Computed values

compound	symmetry	case	method	remark	result	expt.
triclinic Zr3CN2	P-1, #2	neutral zirconium vacancy (next to 2 C and 4 N), periodic cell with 24 atoms	DFT (PBE)	-	mean outward shift of the defect site's first shell of neighbours 0.107 Å; largest shift of a host atom 0.128 Å	-
trigonal ordered In0.75Ga0.25Se	P3m1, #156	-	vdW-DF2	doubtful: the gap is so narrow that the bands may be inverted	mean electron effective mass 0.06 electron masses	-
monoclinic InGaScAlO6	Cm, #8	-	MACE-MPA-0 (machine-learned potential)	-	highest zone-centre vibration of the computed cell 744.6 cm⁻¹	-
HfTi3N4	R-3m	W substituting for Ti (site 2 of 2), 1 in 12	PET-MAD-S 1.6 (machine-learned potential)	-	substitution energy 4.0 eV	-
trigonal ScAgGe	P31m, #157	aluminum on the germanium site (next to 6 Ag and 3 Sc), 1-in-18 replacement	DFT (r2SCAN)	-	lattice constant a 6.894 Å; lattice constant c 4.021 Å; mean distance from the doped site to its 9 nearest neighbours 2.720 Å; change in volume per atom 0.056 %	-
trigonal CsRbTiF6	P3m1, #156	(11-20) face, thickness t = 12.1 Å	DFT (PBEsol)	-	ionization potential 7.8 eV	-
tetragonal Co2PtPdSi2	P-4m2, #115	gold on the palladium site, 1-in-4 replacement	PET-OMat-S (machine-learned potential)	-	substitution energy 0.9 eV	-
trigonal TaMoSe3Te	P3m1, #156	vanadium on the tantalum site, 1-in-4 replacement	PBE+D3(BJ)	-	spin polarisation near the Fermi level -7.85 %; net spin moment of the cell 2.017 μB; largest spin moment on one atom 1.180 μB	-
In2SeS	P63mc	-	DFT-LDA	doubtful: it includes the strain energy of another functional's geometry	formation energy -0.5 eV per atom	-
cubic LiPd7	Fm-3m, #225	neutral palladium vacancy (next to 2 Li and 10 Pd), Pd-rich case, periodic cell with 32 atoms	PET-OMAD-S (machine-learned potential)	-	formation energy 1.5 eV	-
tetragonal ordered Hf0.25Zr0.75O2	I-42m, #121	neutral fluorine interstitial, 24-site supercell, all Δμ = 0 relative to the elemental phases	revTPSS	doubtful: it includes the strain energy of another functional's geometry	formation energy 0.4 eV	-
monoclinic ordered TiGe0.5Si1.5	C2, #5	-	SevenNet-l3i5 (machine-learned potential)	-	volume 15 Å³ per atom	-
rhombohedral Bi2RuFeO6	R3, #146	-	SCAN	-	density of states within about 0.4 eV of the Fermi level 0.477 states/eV per atom; spin polarisation near the Fermi level -9.09 %; largest spin moment on one atom 3.944 μB	-
β-GaN	-	(110) face, thickness t = 9.7 Å	DFT-LDA	-	electron affinity 4.5 eV	GaN (P63mc): electron affinity = 4.1 eV (n-type)
monoclinic HfTiGe2Si2	C2, #5	(100) face, thickness t = 8.8 Å	DFT (PBE)	-	work function 4.1 eV	-
C54 TiSi2	Fddd, #70	(001) face, thickness t = 8.5 Å	PET-MAD-S 1.6 (machine-learned potential)	-	surface energy 1.9 J/m²	-
Nb2Mo2Se5S	Pm	-	DFT (r2SCAN)	-	formation energy -0.8 eV per atom	-
TaTiSi2	Pmc21	-	DFT (PBE)	doubtful	density of states at the Fermi level 0.458 states/eV per atom	-
hexagonal CaCuP	P63/mmc, #194	(11-20) face, thickness t = 6.0 Å	DFT (PBEsol)	-	ionization potential 4.2 eV	-
Pt	Fm-3m	(111) surface, 11.4 Å film	DFT (PBEsol)	-	density of states within about 0.2 eV of the Fermi level 1.997 states/eV per atom	-
K2LiAs	Cmcm	-	DFT-LDA	-	volume 28 Å³ per atom	-
Cs2SeBr6	Fm-3m	(111) surface, 12.3 Å film	DFT-LDA	doubtful: it includes the strain energy of another functional's geometry	surface energy 0.1 J/m²	-
rhombohedral InGaPSb	R3m, #160	lead on the indium site, 1-in-7 replacement	WC	doubtful: it includes the strain energy of another functional's geometry	substitution energy 0.9 eV	-
2H-TaS2	P63/mmc	sheet, 1 layer	PBE+D3(BJ)	-	density of states within about 0.2 eV of the Fermi level 0.745 states/eV per atom	-